Calculated properties

Q: What does r²SCAN+rVV10//rev-vdW-DF2 give for the reaction Rh(cod)(Cp)* + H* → Rh(cod)* + CpH* on Rh(111) precovered with 5.1 H per nm² (1.57 nm² cell, cod: 1,5-cyclooctadiene) (remark: the same calculation in rev-vdW-DF2 missed its lab check on clean surfaces' barriers; the path may rise further; a lower path may have been missed; only an estimate, as no saddle converged; the slab's lower magnetic state isn't used)?
A: The ΔE‡ from the separately adsorbed reactants is 0.87 eV.

Task: estimate the r²SCAN+rVV10//rev-vdW-DF2 result for the reaction TiCpN* + H* → TiN* + CpH* on N/Ti-terminated TiN(100) (remark: the same calculation in rev-vdW-DF2 missed its lab check; only an estimate, as no saddle converged).
Answer: ΔE‡ from the separately adsorbed reactants 2.32 eV

Task: estimate the rev-vdW-DF2 result for the NH3* + F* → NH2* + HF* step on the (111) surface of Mo (remark: this method missed its lab check; a lower minimum lies just before the saddle).
Answer: ΔE‡ from the separately adsorbed reactants 0.93 eV

Q: What does RPBE//rev-vdW-DF2 give for the HF* + O* -> OH* + F* step on the Ir(111) slab?
A: The ΔE‡ from the separately adsorbed reactants is 0.36 eV.

Q: What does r²SCAN+rVV10//rev-vdW-DF2 give for the CCHCHCHO* + O* → CCHCHCO* + OH* step on the (10-11) surface of Ru (remark: the same calculation in rev-vdW-DF2 missed its lab check)?
A: The ΔE‡ from the separately adsorbed reactants is 1.51 eV.

Task: estimate the RPBE//rev-vdW-DF2 result for the elementary step Al(C2H5)3* + TiI4* → Al(C2H5)3I* + TiI3* on the Al-terminated (110) surface of γ-TiAl (remark: may include the slab's own magnetism; an adsorbed state has a lower form, perhaps behind a barrier; a lower minimum lies just before the saddle; only an estimate, as no saddle converged; the top lies below the separated reactants or products).
Answer: ΔE‡ from the separately adsorbed reactants -0.52 eV

Task: estimate the r²SCAN+rVV10//rev-vdW-DF2 result for the reaction Ni(tmeda)Cl* + AlH(CH3)2Cl* → NiH(tmeda)Cl* + Al(CH3)2Cl* on Al/Ni-terminated NiAl(110) (tmeda: tetramethylethylenediamine) (remark: the same calculation in rev-vdW-DF2 missed its lab check; an earlier saddle may be higher; further bonds break past the saddle; the top lies below the separated reactants or products).
Answer: ΔE‡ from the separately adsorbed reactants -0.25 eV

Task: estimate the optB88-vdW//rev-vdW-DF2 result for the surface step Nb(CH3)3Cl2* + SiCl3* → Nb(CH3)3Cl* + SiCl4* on the silicon-terminated (10-12) face of NbSi2 (remark: the same calculation in rev-vdW-DF2 missed its lab check; the surface itself rearranges; only an estimate, as no saddle converged).
Answer: ΔE‡ from the separately adsorbed reactants 1.42 eV